{"compound": "Hf3ZrO8", "space_group": "Pnnn", "method": "r2SCAN meta-GGA", "theoretical density [g/cc]": 9.37, "ΔE vs. competing phases [meV atom⁻¹]": 43, "cohesive energy (E_coh) [eV/atom]": 7.70}
{"compound": "Y3Te5", "space_group": "Pmmm, no. 47", "method": "r²SCAN+rVV10", "total magnetic moment per atom [μ_B/atom]": 0.00}